Simulation summary

Calculations on Ti on Hf's site in monoclinic HfO2 in P21/c (net spin 0 μB at charge 0 and 1 μB at charge -1) with r2SCAN + one-dimensional multiphonon theory with HSE06 coupling (remark: from an extrapolated curve; such values missed their lab check badly, and real capture can be far faster) yield a direct multiphonon capture cross-section at 300 K (electron capture at charge 0) of 6.9e-15 cm².